We ran LAK with a full core hole on r2SCAN geometries on an O atom (neighbours Ga at 1.87 Å (which has 4 O), In at 2.20 Å (6 O), Zn at 2.22 Å (5 O), In at 2.24 Å (6 O)) in a-InGaZnO (In:Ga:Zn = 2:3:1) (defect-free, melt-quenched sample 7, broadened by 1 eV, energy scale aligned to the experimental peak of ZnO) (remark: such values missed their lab check; a learned potential made the glass) and found that its oxygen K-edge XAS onset (0.25 Mb cross-section threshold) is 531.97 eV, its centroid energy of the O K-edge absorption spectrum between 528 and 548 eV is 538.26 eV, its O K-edge NEXAFS peak position (1st of 5) is 533.2 eV, its energy of the 2nd of 5 maxima in the oxygen K-edge X-ray absorption spectrum is 535.0 eV, its O K-edge absorption peak energy (3rd of 5 peaks) is 537.0 eV and its oxygen K-edge absorption peak energy (4th of 5 peaks) is 539.5 eV.

We ran HSE06 ΔSCF on r2SCAN+rVV10 geometries on a surface Ge atom (bonded to Cl, Si and Ge, and to C of the adsorbate; 2.0 Å below the adsorbate-free surface's top heavy atom) beside reacted C2H4 (inserted into a surface Ge-Si bond) on Cl:Si$_{0.5}$Ge$_{0.5}$(100)-(2×1) with both atoms of every dimer singly Cl-terminated (areal coverage of 0.82 per square nanometer) (remark: one random arrangement of the alloy; a 3p hole stands in for the 3d one; other products may be lower) and found that its Ge 3d5/2 binding energy (referenced to the vacuum level of the adsorbate-free surface, calibrated to one measured line) is 35.73 eV and its Ge 3d5/2 binding energy shift relative to the substrate peak is 0.62 eV.

When a Ca-for-Ga substitution next to F at an interstitial site in GaN (gallium nitride) (charge state -2, Cs symmetry) is calculated with PBEsol at r2SCAN's lattice (remark: further local modes may be missing), the average distance between the defect F atom and 2 neighboring Ga atoms is 2.011 Å.

When the reaction O-H* + SiH3(NiPr2) → O-SiH3* + HNiPr2 (first ligand exchange) on 4H-SiC(0001), with one OH on each top Si atom (0.98 nm² cell) is calculated with ωB97M-V//r2SCAN+rVV10 with a CCSD(T) cluster correction (remark: not checked against measurements; includes a rearrangement after desorption; on the hexagonally stacked one of this polytype's two terraces; the by-product is still bonded), the desorption energy of the volatile product is -0.30 eV.

When Na on Hf's site in HfO2 (Pca21) is calculated with r2SCAN, the Bader charge on Na for defect charge state q = +1 is 0.87 e.

When Zn interstitial at the Ga-core Lomer dislocation in GaP (gallium phosphide) (F$\bar{4}$3m, no. 216) (Burgers vector 1/2⟨110⟩, line along ⟨110⟩, glide plane (001), core structure: 5/7 ring, one defect per 15.4 Å of line) is calculated with r2SCAN (remark: the crystal between the cell's cores is strongly sheared), the nearest-neighbor distance of Zn at the dislocation core, charge state 0 is 2.27 Å, the Löwdin charge on Zn at the dislocation core in charge state 0 is 1.27 e, the lowest-energy site to core center distance (q = 0) is 3.2 Å and the percentage excess in Voronoi volume, in the pristine core, at its preferred site in charge state 0 is 7.9 %.

When the band of the Si-O stretch of O bonded to Ga and Si (mixed with the Ga-O stretch of O bonded to Ga and Si; one mode per cell) at the reacting site before the step O-H* + O-SiMe2(NMe2)* → (O)2SiMe2* + HNMe2 (earlier: SiMe2(NMe2)2 binds at O-H and loses NMe2 as HNMe2) on amorphous InGaZnO$_{4}$ with 6.9 OH/nm² (computational cell 1.2 nm² in area) is calculated with rev-vdW-DF2 (remark: such values missed their lab check in r2SCAN+rVV10; one small patch, and a learned potential made the glass), the harmonic wavenumber is 960 cm^-1.

We ran LDA on a bilayer of ZrSSe (S-Zr-Se from the bottom) on SnS2 sliding from AbC AcB to AbC BaC stacking (sites lettered from the bottom, anions in capitals, strained to a common lattice) (remark: not checked against measurements; the LDA lacks long-range dispersion) and found that its areal interlayer binding energy of the AbC BaC stacked bilayer is 11.92 meV Å⁻².

When the surface reaction NH$_{3}$* + I* → NH$_{2}$* + HI* on an Mo/Si-terminated tetragonal MoSi$_{2}$(110) slab is calculated with rev-vdW-DF2 (remark: not checked against measurements), the energy change of the surface reaction, each species adsorbed on its own is 1.26 eV.

When an O atom (bonded to 3 In and 1 Zn; 4.00 Å from the defect) at an O vacancy holding two H (charge 0; as two H on metals; the missing O was bonded to 3 In and 1 Ga; nearest metals Ga at 1.8 Å, In at 2.3 Å, In at 2.4 Å, In at 2.5 Å and In at 3.6 Å) in a-InGaZnO (In:Ga:Zn = 10:1:1) is calculated with r2SCAN (remark: not checked against measurements; a learned potential made the glass; includes a lasting rearrangement of the glass; with the core hole its sign may differ), the initial-state contribution to the O 1s binding energy shift from the average over O atoms in the defect-free film is -0.10 eV and the O 1s binding energy shift without final-state effects, relative to the same atom in the absence of the defect is -0.23 eV.

When gaseous PdCp(allyl) (name: (allyl)(cyclopentadienyl)palladium) is calculated with binary-encounter-Bethe (BEB) theory on G0W0 levels//ωB97X-D3(BJ) (remark: not checked against measurements), the total electron impact ionisation cross-section at 8 eV is 0.192 Å², the total electron impact ionisation cross-section at 10 eV is 1.26 Å², the total electron impact ionisation cross-section at 12 eV is 2.89 Å², the total electron impact ionisation cross-section at 15 eV is 6.16 Å², the total electron impact ionisation cross-section at 20 eV is 12.0 Å² and the total electron impact ionisation cross-section at 30 eV is 20.2 Å².

When Hf-O bond breaking in the cluster Hf(OH)$_{3}$-OTi(OH)$_{3}$, modelling doped or mixed HfO$_{2}$, by HF together with H$_{3}$O⁺ in aqueous solution (pathway with the new ligand coordinating to the metal first, 3 additional explicit waters, preformed etchant complex at 1 mol/L) is calculated with r2SCAN-D4/SMD//B3LYP-D4 (remark: this method missed its lab check; the change with temperature is unreliable; the metal has fewer neighbors than in many solids, so may react far more easily than its film; the metal may hold too few waters; ωB97M-V's barriers on metals are below measured ones; forms with a further bridge, which can be much lower, were left out), the log10 k (Eyring, per bond, k in s⁻¹, 80 °C, 1 M preassociated etchant) is 3.6.

When the band of the rock of CH3 bonded to N (the 3rd highest in wavenumber of 4 such; 2 modes per cell) at the reacting site after the step O-H* + SiMe2(NMe2)2 → O-SiMe(NMe2)2* + CH4 on α-cristobalite SiO$_{2}$(101) surface with 4.9 single silanol groups per nm² (computational cell 1.6 nm² in area) is calculated with PBEsol (remark: such values missed their lab check in r2SCAN+rVV10; the product may have lower forms), the ω$_{harm}$ (intensity-weighted mean) is 1134 cm^-1.

We ran HSE06 on an ordinary near-interface As–As bond in Al$_{2}$O$_{3}$/GaAs(001) (As-terminated substrate) (1.0 Å into the GaAs from interface 1, the upper As-terminated (001) face of GaAs against Al2O3, at a site bonded to 1 As + 2 Ga) (remark: one site in one model) and found that its total spin magnetisation in charge state -1 is 1 μ_B, its shortest distance across the site, As-As (charge state -1) is 3.20 Å and its highest Hirshfeld atomic spin density, on As, q = -1 is 0.52 μ_B.

When a substrate-free layer, 3.08 nm thick, parallel to the (111) plane of Rh (rhodium) (Fm$\bar{3}$m, no. 225) (14 atomic planes, ordered array of 8 H adatoms per nm² on the upper surface) is calculated with r2SCAN (remark: magnetic here, unlike the bulk, perhaps spuriously), the adsorption height of H relative to the highest film atom is 0.95 Å and the shortest H–Rh adsorbate–substrate distance is 1.82 Å.

We ran r2SCAN on Os diffusion by exchange with a vacancy in Mo$_{3}$Al (Pm$\bar{3}$n, no. 223) (replacing molybdenum, with a molybdenum-site vacancy as its partner) (remark: not checked against measurements; an upper bound; activation energies built on it missed their lab check) and found that its migration barrier E$_{m}$ (∥ [100]) is 3.51 eV, its upper limit on the migration energy for diffusion in all three dimensions is 3.59 eV and its E$_{saddle}$,max (solute hops) − E$_{min}$ (solute–vacancy pair) is 2.52 eV.

We ran r2SCAN-D4//ωB97X-D3(BJ) on the gas-phase abstraction by H from Al(CH$_{3}$CH(CH$_{3}$)O)(CH$_{3}$)$_{2}$, giving Al(CH$_{3}$C(CH$_{3}$)O)(CH$_{3}$)$_{2}$ + H$_{2}$ and found that its 298 K reaction enthalpy is -65.9 kJ/mol.

When a free-standing (101) slab of tetragonal (P42/nmc) ZrO$_{2}$ with 6 cation layers (indexed on a 3.6 × 3.6 × 5.2 Å cell, with 2 H2O taken up on each face, doped with 1 Al for Zr and 1 interstitial H per 45 Å² cell, dopants in the outermost cation layer) is calculated with PBEsol on r2SCAN+rVV10 geometries (remark: not checked against measurements), the ΔE$_{sol}$(Al) (corundum + H$_{2}$O in, monoclinic ZrO$_{2}$ out) is -0.593 eV per Al.

When Hg on Mg's site in MgO (Fm-3m) (charge +1, spin 1/2, about D4h symmetry, nucleus: Mg with 6 O at 1.99 to 2.12 Å, 4.28 Å from the atom with the most spin, mean of 2 alike) is calculated with PBEsol on HSE06 geometries, the ²⁵Mg quadrupolar coupling constant C$_{Q}$ is -6.16 MHz and the Voronoi spin population of the atom is -0.001 electrons.

We ran PBE0-D3(BJ)/SMD//B3LYP-D4 on the aqueous cleavage of the Si-N bond of Si(NH2)2-NH in the ring Si(NH2)2NH(SiH2NH)3 (a cluster model of silicon nitride) by F⁻ (3 further explicit waters, etchant at 1 mol/L, an alternative to the lowest path found, associative path) (remark: this method missed its lab check; ωB97M-V's Si-N barriers are far below those from measured etch rates) and found that its overall free-energy barrier ΔG‡ (25 °C, largest climb from the reactants or any earlier minimum) is 85.4 kJ/mol.

We ran RPBE on rescaled r2SCAN geometries on a substrate-free layer, 0.73 nm thick, parallel to the (001) plane of HfSi$_{2}$ (hafnium disilicide) (Cmcm, no. 63) (conduction along [1$\bar{1}$0] at 300 K, 4 atomic planes thick) (remark: not checked against measurements) and found that its ballistic-limit G/W is 4.72 G₀/nm, its ballistic conductance per unit cross-sectional area is 0.498 ×10¹⁵ S/m², its ballistic conductance per area normalized to the bulk value is 1.99 and its bulk-normalized conductivity (CRTA, same τ as bulk) is 2.57.

When a Ru-for-Zr substitution in orthorhombic perovskite lead zirconate (Pbam, no. 55) is calculated with HSE06, the shortest Ru–O bond length, q = -4 is 1.93 Å and the off-centre displacement of the Ru atom at charge -4 is 1.08 Å.

When an ordered monolayer of the phosphonic acid C2H7O3P (R-PO(OH)2 → RPO3H* + ½ H2, R = ethyl) on clean NiAl(110) surface (4.33 molecules per square nanometre, with 1 in the computational cell) is calculated with rev-vdW-DF2 (remark: not checked against measurements), the reaction energy per molecule relative to the uncoated surface and gas-phase molecules (negative = favorable) is -2.43 eV, the ΔE$_{rxn}$ per unit area (vs uncoated surface + gas, negative if exothermic) is -10.5 eV/nm² and the work function of the bare surface is 4.96 eV.

We ran r2SCAN+rVV10 on GaN, layered hexagonal, buckling suppressed by constraint, cation-site dopants Ca (16.7%) and Zr (16.7%) (in-plane lattice fixed to that of wurtzite (0001) at 0% biaxial strain, one Ga$_{32}$Ca$_{8}$Zr$_{8}$N$_{48}$ special quasirandom structure) and found that its effective coordination of Ga atoms is 3.2, its mean bond distance of Ga to its bonded neighbours is 1.892 Å, its effective coordination of Ca atoms is 4.2, its mean bond distance of Ca to its bonded neighbours is 2.252 Å, its effective coordination of Zr atoms is 4.2 and its mean bond distance of Zr to its bonded neighbours is 2.081 Å.